Formula & Space group & Method & Formation energy [eV per atom] \\
\hline
Ti3Mo3C2N4 & P-3m1 & DFT-r2SCAN & -0.7 \\
Zr4Ta2CN5 & P3m1 & DFT-PBE & -1.1 \\